First-principles data

r²SCAN+D3(BJ) predicts that H$_{2}$GaCl$_{5}$ (P1) has a volume of 22.8 Å³ per atom.
DFT-HSE06 predicts that B20 chromium monogermanide (P2$_{1}$3) (remark: doubtful: the cells may be in different spin or electronic states, so their differences needn't come from the stated change) has a magnetic moment of 1.74 μB per atom.